First-principles data

| compound | space group | case | experiment | theory | result |
|---|---|---|---|---|---|
| orthorhombic iron monoboride | Cmcm, orthorhombic | - | FeB (FeB type, Pnma): saturation moment per atom 0.56 μB (bulk magnetic measurements) | PBE | total magnetic moment per atom 0.69 μB/atom |
| monoclinic zirconium disulphide | P2$_{1}$/c, monoclinic | (0 1 0) surface plane, 12.7-Å-thick slab | - | PBE | electron affinity 3.35 eV |